Computed values

Q: What does HSE give for V_O + F near the interface of a-SiO$_{2}$ on a-InGaZnO$_{4}$ (a-InGaZnO$_{4}$ side of interface 1, d = 3.3 Å) (remark: one site in one model; includes a wider rearrangement of the stack; a lower structure may be missing; not checked against measurements)?
A: The binding energy (positive if bound) relative to a free F atom (Fermi level at the VBM of amorphous InGaZnO4) is 2.08 eV, the binding energy (positive if bound) relative to a free F atom (Fermi level at mid-gap of amorphous InGaZnO4) is 3.39 eV and the binding energy (positive if bound) relative to a free F atom (Fermi level at the CBM of amorphous InGaZnO4) is 4.70 eV.